DFT results

## Cd2MgS2Se (Imm2)
PBEsol+D3(BJ) results
cell volume per atom: 24.4 Å³/atom

## GaAl5P6 (gallium aluminum phosphide) (P-4m2), under 1 GPa pressure
M08-SO results
calculated smallest valence-to-conduction band gap at the same k-point: 4.126 eV

## LaSc2Ga3 (P4/mmm), -1.6% biaxial strain in the (001) plane
r2SCAN+D3(BJ)-ATM results
DOS near EF (about ±0.2 eV): 0.444 states/eV per atom
energy difference ΔE with respect to the unstrained lattice: 3.640 meV atom⁻¹
mean in-plane stress (negative in compression): -1.764 GPa

## Ni2VPO7 (Cm)
PBEsol+DMFT results
highest long-lived on-site d-electron moment in the paramagnetic (PM) phase: 1.881 μB
largest unscreened (instantaneous) d-shell local moment: 1.915 μB

## MgTe (P42/mnm), at 4 GPa
DFT (LDA) results
calculated Eg: 0.38 eV
experiment: MgTe (phase not stated) at ambient pressure: band gap = 3.49 eV

## intermetallic BaAg5 (F-43m)
PBEsol+SOC results
DOS near EF (about ±0.2 eV): 0.605 states/eV per atom

## K4SeSO6 (P3m1)
DFT-PBEsol results
ΔEf: -1.65 eV per atom

## In7N3As3Sb (Imm2), under uniaxial strain of -2.4% in the [001] direction
DFT-HSE06 results
DOS near EF (about ±0.4 eV): 0.076 states/eV per atom
energy difference ΔE with respect to the unstrained lattice: 1.363 meV atom⁻¹
uniaxial stress (tension positive): -0.680 GPa

## intermetallic ScMg2 (Cmcm)
DFT-PBEsol results
cell volume per atom: 22.5 Å³/atom

## intermetallic SrCaAu2Zn (Imm2), under uniaxial strain of +1% in the [001] direction
DFT-HSE06 results
cell volume per atom: 25.4 Å³/atom

## K4H3F (I4/mmm), at 6 GPa
DFT-r2SCAN results
lowest zone-center optical phonon frequency (negative if imaginary): 70.23 cm^-1
ε∞ (isotropic average): 2.542
orientationally averaged refractive index in the long-wavelength limit: 1.594
double refraction (ne − no): -0.005

## SrAu2As2 (strontium gold arsenide) (I4/mmm), in the unit cell of SrPd2As2
DFT-r2SCAN results
⟨dNN⟩: 2.660 Å
average distance from the Au site to its 4 nearest neighbors: 2.598 Å

## In2SSe2 (Imm2)
DFT-r2SCAN results
remark: doubtful
average lattice thermal conductivity at 300 K: 3.655 W/m-K
directionally averaged lattice thermal conductivity at 300 K without isotope scattering: 3.698 W/m-K

## Ge3S2Se4 (P3m1)
rVV10 results
ΔEf: -0.13 eV per atom

## NiAs-type TiAs (P63/mmc), at 8 GPa
vdW-DF3-opt1 results
cell volume per atom: 16.4 Å³/atom

## NiSn2 (Pnnm)
DFT-r2SCAN results
cell volume per atom: 20.9 Å³/atom

## In3AgAs2Te2 (P-4m2)
DFT (LDA) results
calculated Eg: 0.00 eV

## CsK2OI (P4/mmm)
TM results
ΔEf: -1.33 eV per atom

## InGeO3 (P-31m)
HLE16 results
ε∞ (isotropic average): 3.465
orientationally averaged refractive index in the long-wavelength limit: 1.861

## CuInTe2 (R3m)
DFT-r2SCAN results
unit cell dimension a: 4.394 Å
c-axis lattice parameter: 21.73 Å
mass per unit volume: 5.943 g/cm^3
⟨dNN⟩: 2.644 Å
experiment: CuInTe2 (chalcopyrite, I-42d): density = 6.1 g/cm³

## SeAsPO6F2 (P3)
LAK results
remark: doubtful: it includes the strain energy of another functional's geometry
ΔEf: -1.56 eV per atom

## ZnSiN2 (I-42d), (001) in-plane biaxial strain of +2.4%
PET-OMAD-S (machine-learned potential) results
average lattice thermal conductivity at 300 K: 35.60 W/m-K
lattice thermal conductivity perpendicular to the c axis at 300 K: 35.58 W/m-K
c-axis lattice thermal conductivity at 300 K: 35.64 W/m-K
directionally averaged lattice thermal conductivity at 300 K without isotope scattering: 37.08 W/m-K

## InSbGeTe4 (R3m), (0001)-plane biaxial strain: +2%, cell clamped out of plane
r2SCAN+rVV10 results
lowest zone-center optical phonon frequency (negative if imaginary): -42.80 cm^-1

## Sr2K3TlO4 (strontium potassium thallium oxide) (Cm)
r2SCAN+D3(BJ) results
ε∞ (isotropic average): 3.884
orientationally averaged refractive index in the long-wavelength limit: 1.971

## Hg4Se3S (Amm2), at 3 GPa
HSEsol results
calculated Eg: 0.15 eV

## intermetallic Ca2Pb (Fm-3m)
DFT-r2SCAN results
remark: without LO-TO splitting
top zone-centre optical mode: 173 cm^-1

## ordered Ba0.8Ca0.2Te (I4/mmm), in the unit cell of Sr4CaTe5
DFT-PBEsol results
lowest zone-center optical phonon frequency (negative if imaginary): 21.93 cm^-1

## intermetallic MoTaW4 (Cmmm)
DFT-PBEsol results
calculated Eg: 0.00 eV

## K4AgCl5 (potassium silver chloride) (R-3m)
PBEsol+D3 results
remark: without LO-TO splitting
top zone-centre optical mode: 215 cm^-1

## C2ZnN2S2 (P2_1/c)
rVV10 results
remark: without LO-TO splitting
top zone-centre optical mode: 2083 cm^-1

## ZrPt8 (I4/mmm), on the lattice of WPt8
DFT-PBEsol results
lowest zone-center optical phonon frequency (negative if imaginary): 99.99 cm^-1

## Rb2Ag2TiSe4 (rubidium silver titanium selenide) (C222)
r2SCAN+D3(BJ) results
low-frequency dielectric constant: 8.8